## α-quartz SiO2(0001) with 9.7 geminal silanol groups/nm², dosed with 2.8 HF/nm², one impact of a neutral 25 eV Ar atom, incident along the normal, aimed at a point 0.1 Å from the highest Si atom, on a line that passes 1.57 Å from H 1.6 Å above the top and 1.78 Å from O 1.6 Å above the top, slab at 0 K
r²SCAN molecular dynamics results
remark: not checked against measurements; one trajectory, not a mean
number of the slab's bonds left broken (between the atoms that remain, after relaxing): 0.00
number of new bonds in the slab (between the atoms that remain, after relaxing): 0.00

## adsorbate-free Mo(110), one impact of a neutral 75 eV Ar atom, incident along the normal, aimed at a point 0.1 Å from the highest Mo atom, on a line that passes 0.10 Å from Mo at the top and 1.47 Å from Mo 2.1 Å below the top, slab at 0 K
r²SCAN molecular dynamics results
remark: not checked against measurements; a longer run might end differently; not converged with the k-mesh; one trajectory, not a mean
number of the slab's bonds left broken (between the atoms that remain, after relaxing): 16
number of new bonds in the slab (between the atoms that remain, after relaxing): 10

## single-layer MoS2 nanosheet, one impact of a neutral 25 eV Ne atom, incident along the normal, on a line that passes 1.44 Å from S at the top and 1.89 Å from S at the top, slab at 0 K
r²SCAN molecular dynamics results
remark: not checked against measurements; one trajectory, not a mean
number of the slab's bonds left broken: 0.00

## Si(100)-(2×1), with one H on each dimer atom, one impact of a neutral 25 eV Kr atom, incident along the normal, aimed at a point 0.1 Å from the highest Si atom, on a line that passes 0.58 Å from H 1.4 Å above the top and 0.10 Å from Si at the top, slab at 0 K
r²SCAN molecular dynamics results
remark: not checked against measurements; not converged with the k-mesh; one trajectory, not a mean
number of the slab's bonds left broken (between the atoms that remain, after relaxing): 4
number of new bonds in the slab (between the atoms that remain, after relaxing): 5